| Crystal | Space group | Functional | Hole mass (harmonic mean over directions) [m_e] |
|---|---|---|---|
| Al4GaN5 | Immm, orthorhombic | optB88-vdW | 0.676 |
| PbSi6C7 | R3m | TASK | 0.620 |
| Rb2NaAlH6 | Fm-3m, cubic | HLE17 | 1.446 |
| B4N3P | Cm, monoclinic | vdW-DF-C09 | 0.324 |